Simulation summary

| Formula | Symmetry | Case | Method | Shortest interatomic distance from Mg in the bulk crystal (charge state 0) [angstrom] | Löwdin charge of Mg in the bulk, charge state 0 [e] | Relaxation volume in the bulk, charge state 0 [Å^3] |
|---|---|---|---|---|---|---|
| ZnS (zinc sulfide) | F-43m | Mg on Zn's site at the Zn core of the 30° Shockley partial, Burgers vector 1/6⟨112⟩, line along ⟨110⟩, glide plane (111), core structure: glide set, unreconstructed, one defect per 15.2 Å of line | r²SCAN | 2.42 | 1.45 | 5.9 |